Simulation summary

In₂AlGaO₆ (space group No. 146) by r²SCAN (remark: doubtful: it includes the strain energy of another functional's geometry) => mixing energy relative to InAlO₃ and InGaO₃ in the R32 structure -1.103 meV per atom